We ran r2SCAN+rVV10, harmonic on rhombohedral CdK₂Rb₂P₂ (R3̄m) (element: K) and found that its one-dimensional root-mean-square displacement of potassium at 298 K from dispersion-corrected r2SCAN is 0.188 Å.